Computed values

Q: What does transition-state theory on rev-vdW-DF2//r2SCAN+rVV10 give for the reaction Ru(EtCp)2 → C14H17Ru* + H* (by C-H scission, on the surface's metal atoms; Ru(EtCp)2 = bis(ethylcyclopentadienyl)ruthenium) at a full inhibitor layer of acetylacetone (enol) (bound by Hacac → C5H7O2* + ½ H2; 3.4 per nm²), less one molecule per cell, on bare TiN(100) (1.78 nm² cell, gas at 10 Pa) (remark: not checked against measurements; a product has no bond to the surface, and might desorb; assumes that the H is carried off; its electronic state is in doubt; with estimated vibrations)?
A: The common logarithm of the net per-site reaction rate in s⁻¹ at 150 °C, competition from other reactions ignored is -19.0, the common logarithm of the net per-site reaction rate in s⁻¹ at 250 °C, competition from other reactions ignored is -15.5 and the common logarithm of the net per-site reaction rate in s⁻¹ at 350 °C, competition from other reactions ignored is -13.2.

Q: What does transition-state theory on rev-vdW-DF2//r2SCAN+rVV10 give for the reaction O-H* + Hf(NEtMe)4 → O-Hf(NEtMe)3* + HNEtMe (Hf(NEtMe)4 = tetrakis(ethylmethylamido)hafnium) at a full inhibitor layer of bis(dimethylamino)dimethylsilane (bound by SiMe2(NMe2)2 + H* → SiC4H12N* + C2H7N; 2.1 per nm²) on a-SiO2 slab with 4.1 surface OH per nm² (1.45 nm² cell, gas at 10 Pa) (remark: not checked against measurements; from a constrained structure, not a true saddle; one patch of a glass that a learned potential made; the slab has a lower form; with estimated vibrations)?
A: The common logarithm of the net per-site reaction rate in s⁻¹ at 150 °C, competition from other reactions ignored is -11.6, the common logarithm of the net per-site reaction rate in s⁻¹ at 250 °C, competition from other reactions ignored is -10.9 and the common logarithm of the net per-site reaction rate in s⁻¹ at 350 °C, competition from other reactions ignored is -10.4.

Task: estimate the transition-state theory on rev-vdW-DF2//r2SCAN+rVV10 result for the reaction HfI4 → HfI3* + I* at a full inhibitor layer of acetylacetone (enol) (bound by Hacac → C5H7O2* + ½ H2; 2.7 per nm²) on clean tungsten (110) surface (1.48 nm² cell, gas at 10 Pa) (remark: not checked against measurements; from a constrained structure, not a true saddle; the product can fall back, so it assumes a further step that takes 1 s; with estimated vibrations).
Answer: common logarithm of the net per-site reaction rate in s⁻¹ at 150 °C, competition from other reactions ignored -22.3, common logarithm of the net per-site reaction rate in s⁻¹ at 250 °C, competition from other reactions ignored -20.8 and common logarithm of the net per-site reaction rate in s⁻¹ at 350 °C, competition from other reactions ignored -19.7

Q: What does transition-state theory on r2SCAN+rVV10 give for the reaction O-[C2H5]* + MoCl5 → O-MoCl4* + [C2H5]Cl at a full inhibitor layer of iodoethane (bound by EtI + H* → C2H5* + HI; 4.5 per nm²), less one molecule per cell, on a-Al2O3 slab with 7.2 surface OH per nm² (1.11 nm² cell, gas at 10 Pa) (remark: not checked against measurements; one patch of a glass that a learned potential made; the slab has a lower form; with estimated vibrations)?
A: The common logarithm of the net per-site reaction rate in s⁻¹ at 250 °C, competition from other reactions ignored is -4.8, the common logarithm of the net per-site reaction rate in s⁻¹ at 400 °C, competition from other reactions ignored is -3.9 and the common logarithm of the net per-site reaction rate in s⁻¹ at 550 °C, competition from other reactions ignored is -3.3.

Task: estimate the transition-state theory on r2SCAN+rVV10 result for the reaction [C4H11N]* + MoCl5 → [C4H11N]·MoCl5 at a full inhibitor layer of butylamine (bound by BuNH2 → C4H11N*; 1.7 per nm²), less one molecule per cell, on a-Si3N4 slab terminated by NH2 (4.3 nm⁻²) and NH (4.3 nm⁻²) (1.16 nm² cell, gas at 10 Pa) (remark: not checked against measurements; its edge-sharing tetrahedra may be unusually reactive; one patch of a glass that a learned potential made; the slab has a lower form; with estimated vibrations).
Answer: common logarithm of the net per-site reaction rate in s⁻¹ at 250 °C, competition from other reactions ignored -8.6, common logarithm of the net per-site reaction rate in s⁻¹ at 400 °C, competition from other reactions ignored -4.9 and common logarithm of the net per-site reaction rate in s⁻¹ at 550 °C, competition from other reactions ignored -4.3

Task: estimate the transition-state theory on optB88-vdW//r2SCAN+rVV10 result for the reaction Hf(NMe2)4 → Hf(NMe2)3* + NMe2* (Hf(NMe2)4 = tetrakis(dimethylamido)hafnium) at a full inhibitor layer of iodoethane (bound by EtI → C2H4* + I* + ½ H2; 2.5 per nm²) on clean ruthenium (0001) surface (1.57 nm² cell, gas at 10 Pa) (remark: not checked against measurements; from a constrained structure, not a true saddle; the inhibitors move aside, over an unknown barrier; the product can fall back, so it assumes a further step that takes 1 s; with estimated vibrations).
Answer: common logarithm of the net per-site reaction rate in s⁻¹ at 150 °C, competition from other reactions ignored -19.0, common logarithm of the net per-site reaction rate in s⁻¹ at 250 °C, competition from other reactions ignored -19.2 and common logarithm of the net per-site reaction rate in s⁻¹ at 350 °C, competition from other reactions ignored -19.3

Task: estimate the transition-state theory on HSE06-D3(BJ)//r2SCAN+rVV10 result for the reaction Hf(NMe2)4 → HfC8H24N4(H)* (in which the surface's O-H bond parts, with what it took from the surface in brackets; Hf(NMe2)4 = tetrakis(dimethylamido)hafnium) at a full inhibitor layer of butanethiol (bound by BuSH + OH* → C4H9S* + H2O; 3.3 per nm²), less one molecule per cell, on a-HfO2 slab with 6.7 surface OH per nm² (1.19 nm² cell, gas at 10 Pa) (remark: not checked against measurements; from a constrained structure, not a true saddle; one patch of a glass that a learned potential made; the product can fall back, so it assumes a further step that takes 1 s; with estimated vibrations).
Answer: common logarithm of the net per-site reaction rate in s⁻¹ at 150 °C, competition from other reactions ignored 1.3, common logarithm of the net per-site reaction rate in s⁻¹ at 250 °C, competition from other reactions ignored -3.0 and common logarithm of the net per-site reaction rate in s⁻¹ at 350 °C, competition from other reactions ignored -5.8